Calculated properties

ZrCo4Cu (space group F-43m) by DFT-r2SCAN → magnetization M 0.94 μB/atom
Pd2Pt4In2B (space group I4/mmm) by DFT-r2SCAN → heat of formation -0.52 eV atom⁻¹
Y6PdSe5 (space group C2/m) by DFT-r2SCAN → shear modulus of elasticity 43.5 GPa, elastic modulus (E) 109 GPa, Poisson's coefficient ν 0.25, ρ_calc 5.92 g/cm^3, bulk modulus 72.2 GPa, universal elastic anisotropy index 0.80
Cs5IBr4 (space group I4/mmm) by r2SCAN+rVV10 → electron effective mass for density of states calculations 0.38 m_e, effective conduction band density of states (300 K) 6e+18 per cm³, energy difference between the first and second conduction bands 0.32 eV, valence-band hole effective mass 1.6 m_e, valence-band density-of-states effective mass 3.8 m_e, NV (300 K) 1.8e+20 per cm³
SrGe5 (space group Imma) by DFT-r2SCAN → real dielectric function ε1(633 nm) 6.6, imaginary dielectric function ε2(633 nm) 29
Co3SnB (space group Pm-3m) by DFT-r2SCAN → average Bader volume per Co atom 11.2 Å3, average Bader volume per Sn atom 16.4 Å3, average Bader volume per B atom 7.3 Å3
Y2Ni2Al (space group C2/c) by DFT-r2SCAN → spectral width of the hyperbolic regime 0.00 eV, average interband ε₂ between 800 and 2500 nm 44
Cs3CdBr5 (space group I4/mcm) by r2SCAN+rVV10 → n(Cs 5p) per atom summed over filled states 6.0, occupied Cs 5p band center relative to the valence band maximum -6.79 eV, n(Cd 4d) per atom summed over filled states 10, occupied Cd 4d band center relative to the valence band maximum -7.46 eV, n(Br 4p) per atom summed over filled states 5.7, occupied Br 4p band center relative to the valence band maximum -1.22 eV
La2MgRh5B2 (space group P4/mbm) by DFT-r2SCAN → n(La 5d) per atom summed over filled states 2.3, centre of gravity of the occupied La 5d states with respect to the Fermi energy -3.17 eV, n(La 4f) per atom summed over filled states 0.3, centre of gravity of the occupied La 4f states with respect to the Fermi energy -2.30 eV, n(Rh 4d) per atom summed over filled states 8.3, centre of gravity of the occupied Rh 4d states with respect to the Fermi energy -2.70 eV
Sc2IrPt (space group Fm-3m) by DFT-r2SCAN → average Bader volume per Sc atom 9.8 Å3, average Bader volume per Ir atom 25.0 Å3, average Bader volume per Pt atom 24.1 Å3
Na2LiSnBr6 (space group R3) by r2SCAN+rVV10 → ab-plane hole mass 6.0 m_e
AgAu3S2 (space group R-3m) by r2SCAN shifted to the HSE06 gap + spin-orbit coupling → ordinary refractive index at 589 nm 3.47, index of refraction for c-polarized light (589 nm) 3.00